HSE06 ΔSCF on r²SCAN+rVV10 geometries gives a Hf atom (in C7H12HfNO; bonded to O, N and 5 C, and to 2 O of the surface) of the adsorbed product of the step O-Hf(C5H5)(NMe2)2* + H2O → O-Hf(C5H5)(NMe2)(OH)* + HNMe2 (earlier: HfCp(NMe2)3 binds at O-H and loses NMe2 as HNMe2) on hydroxylated monoclinic HfO$_2$($\bar{1}$11) surface (2.3 terminal OH/nm², 2.3 bridging OH/nm²) (areal coverage of 0.76 per square nanometer) (remark: its lab check passed, but had no case like this; the product may have lower forms; less sure for a transition metal in a compound) a ΔBE(Hf 4f7/2) vs. the substrate peak of -0.15 eV.

r²SCAN ΔSCF on r²SCAN+rVV10 geometries predicts that a Hf atom (in C6H18HfN3; bonded to 3 N, and to Si of the surface) of the adsorbed product of the step Si-H* + Hf(NMe2)4 → Si-Hf(NMe2)3* + HNMe2 on 4H-SiC(0001) with a full monolayer of hydrogen atop the surface silicon atoms (areal coverage of 1.02 per square nanometer) (remark: not checked against measurements; the product may have lower forms; less sure for a transition metal in a compound) has a Hf 4f7/2 core-level shift referenced to Hf bound to 4 N in gaseous TDMAH of 0.42 eV, an initial-state part of the Hf 4f7/2 shift (relative to Hf bonded to 4 N in gaseous Hf(NMe2)4) of 1.64 eV and a final-state (screening) part of the Hf 4f7/2 shift (relative to Hf bonded to 4 N in gaseous Hf(NMe2)4) of -1.22 eV.

PBEsol ΔSCF on r²SCAN+rVV10 geometries predicts that a Hf atom (in BCl3HHfO2; bonded to 2 O and 3 Cl, and to O of the surface) of the adsorbed product of the step B-O-H* + HfCl4 → B-O-HfCl3* + HCl (earlier: BCl3 binds at O-H and loses Cl as HCl, then H2O replaces the grafted group's Cl with OH, releasing HCl (twice)) on (101) surface of α-cristobalite SiO$_2$ with a single-silanol density of 4.9 nm⁻² (areal coverage of 0.61 per square nanometer) (remark: not checked against measurements; the product may have lower forms; less sure for a transition metal in a compound) has a XPS chemical shift of Hf 4f7/2 vs. Hf bonded to 4 Cl in HfCl$_4$(g) of -1.34 eV.

HSE06 ΔSCF on r²SCAN+rVV10 geometries predicts that a Hf atom (in Cl3Hf; bonded to 3 Cl, and to 2 N of the surface) of the adsorbed product of the step N-H* + HfCl4 → N-HfCl3* + HCl on β-Si3N4(10-10) with 4.5 NH2 and 4.5 NH per nm² (coverage 0.76 per nm²) (remark: not checked against measurements; the product may have lower forms; less sure, as electrons probably drifted into a level that the hole pulls down; less sure for a transition metal in a compound) has a XPS chemical shift of Hf 4f7/2 vs. Hf bonded to 4 Cl in HfCl$_4$(g) of -3.10 eV.

HSE06 ΔSCF on r²SCAN+rVV10 geometries gives a Hf atom (in HfI3; bonded to 3 I, and to Si of the surface) of the adsorbed product of the step Si-H* + HfI4 → Si-HfI3* + HI on Si(100)-(2×1):H with H–Si–Si–H dimers (areal coverage of 0.85 per square nanometer) (remark: not checked against measurements; the product may have lower forms; less sure, as electrons probably drifted into a level that the hole pulls down; less sure for a transition metal in a compound) a XPS chemical shift of Hf 4f7/2 vs. Hf bonded to 4 I in HfI$_4$(g) of -1.92 eV.

HSE06 ΔSCF on r²SCAN+rVV10 geometries predicts that a Hf atom (in C6H17HfN2O; bonded to O and 2 N, and to 3 O of the surface) of the adsorbed product of the step O-Hf(NEtMe)3* + H2O → O-Hf(NEtMe)2(OH)* + HNEtMe (earlier: Hf(NEtMe)4 binds at O-H and loses NEtMe as HNEtMe) on hydroxylated alpha-phase Al$_2$O$_3$ (0001) with 15.3 × 10¹⁴ bridging OH groups per cm² (areal coverage of 0.73 per square nanometer) (remark: not checked against measurements; the product may have lower forms; less sure for a transition metal in a compound) has a ΔBE(Hf 4f7/2) vs. Hf bonded to 4 N in Hf(NEtMe)4(g) of -0.64 eV.

r²SCAN ΔSCF on r²SCAN+rVV10 geometries predicts that a Hf atom (bonded to 4 Cl, and to 3 N of the surface) of intact adsorbed HfCl4 on AlN(0001) surface with 3/4 of the topmost Al atoms terminated by NH$_2$ and the remaining 1/4 by NH$_3$ (areal coverage of 1.00 per square nanometer) (remark: not checked against measurements; the slab has an unscreened polarization field; less sure for a transition metal in a compound) has a XPS chemical shift of Hf 4f7/2 vs. Hf bonded to 4 Cl in HfCl$_4$(g) of -3.85 eV, a Hf 4f7/2 initial-state shift vs. Hf bound to 4 Cl in HfCl$_4$(g) of -2.54 eV and a screening contribution to the Hf 4f7/2 binding energy shift with respect to Hf bound to 4 Cl atoms in gaseous HfCl$_4$ of -1.31 eV.